DFT results

[r2SCAN+rVV10] BiSbSeTe2 [R3m, rhombohedral], sheet, number of layers: 2 (remark: doubtful): ionization energy = 5.61 eV